Computed values

Formula & Symmetry & Theory & Remark & HSE06-calculated average altermagnetic (AM) splitting of opposite-spin bands [eV] \\
\hline
tolbachite (Cl$_2$Cu) & C2/m, monoclinic & a test of r2SCAN's magnetic order (no splitting calculated) & - & 0.000 \\
ReCl4 & Fdd2 & a study of an altermagnet's splitting in HSE06 (with r2SCAN+rVV10's k-mesh correction) & - & 0.053 \\
wurtz-stannite Ag$_2$MnS$_4$Sn & - & a test of r2SCAN's magnetic order (no splitting calculated) & - & 0.000 \\
monoclinic F$_7$MnV & C2/m, monoclinic & a test of r2SCAN+U's magnetic order (no splitting calculated) & - & 0.000 \\
monoclinic CoH$_7$Mn$_2$ & C2, monoclinic & a test of r2SCAN's magnetic order (no splitting calculated) & - & 0.000 \\
monoclinic CoCuF$_6$Rb & Cc, monoclinic & a test of r2SCAN's magnetic order (no splitting calculated) & - & 0.000 \\
orthorhombic Cl$_6$CrNi$_2$ & Pnnm, orthorhombic & a study of an altermagnet's splitting in HSE06 (with r2SCAN+U+rVV10's k-mesh correction) & from a coarse k-mesh & 0.103 \\
Co-åkermanite (Ca$_2$CoO$_7$Si$_2$) & - & HSE & - & 0.000 \\
tetragonal FMnO & P4$_1$2$_1$2, tetragonal & a test of r2SCAN+U's magnetic order (no splitting calculated) & - & 0.000 \\
monoclinic C$_2$CoCuO$_6$ & P2$_1$/c, monoclinic & a study of an altermagnet's splitting in HSE06 (with r2SCAN's k-mesh correction) & from a coarse k-mesh & 0.029 \\
tetragonal ClF$_2$Mn & I4/mcm, tetragonal & a test of r2SCAN+U+rVV10's magnetic order (no splitting calculated) & - & 0.000 \\
monoclinic CrMoO$_6$Sr$_2$ & C2/m, monoclinic & a test of r2SCAN+U's magnetic order (no splitting calculated) & - & 0.000 \\
MnSc2S4 & Fd-3m & a test of r2SCAN's magnetic order (no splitting calculated) & - & 0.000 \\
FeCl2 & Pnnm & a study of an altermagnet's splitting in HSE06 (with r2SCAN+U+rVV10's k-mesh correction) & from a coarse k-mesh & 0.042 \\
orthorhombic Ca$_2$FeMnO$_5$ & Pmc2$_1$, orthorhombic & a study of an altermagnet's splitting in HSE06 (with r2SCAN's k-mesh correction) & from a coarse k-mesh & 0.012 \\
hexagonal Mn$_2$SSe & P$\bar{6}$m2, hexagonal & a study of an altermagnet's splitting in HSE06 (with r2SCAN's k-mesh correction) & from a coarse k-mesh & 0.262 \\
α-PbO2-type F$_2$Mn & - & a study of an altermagnet's splitting in HSE06 (with r2SCAN+rVV10's k-mesh correction) & from a coarse k-mesh & 0.030 \\
monoclinic MnO$_5$PV & C2/c, monoclinic & a study of an altermagnet's splitting in HSE06 (with r2SCAN+U's k-mesh correction) & from a coarse k-mesh & 0.075 \\
tetragonal CrLi$_2$O$_4$V & P4$_1$22, tetragonal & a test of r2SCAN's magnetic order (no splitting calculated) & - & 0.000 \\
monoclinic CoO$_8$Tc$_2$ & C2/c, monoclinic & a test of r2SCAN's magnetic order (no splitting calculated) & - & 0.000 \\
tetragonal O$_4$RuTi & I4$_1$/a, tetragonal & a study of an altermagnet's splitting in HSE06 (with r2SCAN+U's k-mesh correction) & from a coarse k-mesh & 0.126 \\
monoclinic Mn$_2$NaO$_6$Sb & C2/m, monoclinic & a test of r2SCAN's magnetic order (no splitting calculated) & - & 0.000 \\
MnGeO3 & Pnma & a study of an altermagnet's splitting in HSE06 (with r2SCAN+U's k-mesh correction) & from a coarse k-mesh & 0.018 \\
monoclinic Ag$_3$F$_8$ & P2$_1$/c, monoclinic & a test of r2SCAN's magnetic order (no splitting calculated) & - & 0.000 \\